Calculated properties

Sc2HfN3 in Immm, No. 71; HSE; incompressibility 240 GPa
WRe2S2Se4 in Cm; PET-OMat-S+D3(BJ) (machine-learned potential); incompressibility 52 GPa
K3SeO4H in P-43m, No. 215; GGA-PBEsol; incompressibility 26 GPa
Sc3AlSi2 in Immm, No. 71; SevenNet-0 (machine-learned potential); incompressibility 88 GPa
CaAuP in P63/mmc, No. 194; PET-OMAD-S (machine-learned potential); incompressibility 73 GPa
Al4GaN3O3 in Pmm2, No. 25; GGA-PBEsol; incompressibility 123 GPa
Ba2CuNiGe6 in Amm2; MACE-MPA-0 (machine-learned potential); incompressibility 59 GPa
AgCd2AlSe4 in I-42m, No. 121; N12; incompressibility 52 GPa
AgIn3P2Se2 in P-4m2; GGA-PBEsol; incompressibility 60 GPa
AgCdInS3 in Cm, No. 8; GGA-PBEsol; incompressibility 62 GPa
NbNi2 in Cmcm, No. 63; GGA-PBEsol; incompressibility 217 GPa
In5PAs4 in I-4m2, No. 119; GGA-PBEsol; incompressibility 58 GPa